Compound & Symmetry & System & Theory & Calculated band-gap energy [eV] & experimental value \\
\hline
K$_{2}$NbO$_{6}$Ta & #44 & +2% biaxial strain in the (010) plane & r2SCAN & 2.81 & unstrained KTa0.5Nb0.5O3 (alloy): band gap 3.6 eV \\
CSi$_{7}$ & #6 & - & LDA & 0.00 & - \\